First-principles data

Task: estimate the harmonic transition-state theory on optB88-vdW//rev-vdW-DF2 result for the reaction AlH3(N(CH3)3)* → AlH2(N(CH3)3)* + H* on Al-terminated θ-CuAl2(001) precovered with 2.2 dmap per nm² (1.83 nm² cell, dmap: 1-dimethylamino-2-propoxide) (remark: the same calculation in rev-vdW-DF2 missed its lab check on clean surfaces' barriers; the surface itself rearranges; the saddle has no imaginary mode on a rigid slab; may be too fast, as any rise to the separated fragments isn't counted).
Answer: log10(k$_1$/s⁻¹), forward step, T = 200 °C 7.3, log10(k$_1$/s⁻¹), forward step, T = 300 °C 8.3 and log10(k$_1$/s⁻¹), forward step, T = 400 °C 9.0

Q: What does harmonic transition-state theory on rev-vdW-DF2 give for the reaction RuCp2* + O* → Ru(cyclo[CCHCHCHCH])(Cp)* + OH* on Ru(10-11) (remark: this method missed its lab check on barriers)?
A: The log10 of the forward rate coefficient in s⁻¹ per surface site at 200 °C, for unit coverages of the reactants is 3.1, the log10 of the forward rate coefficient in s⁻¹ per surface site at 300 °C, for unit coverages of the reactants is 4.8, the log10 of the forward rate coefficient in s⁻¹ per surface site at 400 °C, for unit coverages of the reactants is 6.0 and the log₁₀(k_−1/s⁻¹), reverse step, per site with θ = 1 for each reacting adsorbate, T = 300 °C is -16.4.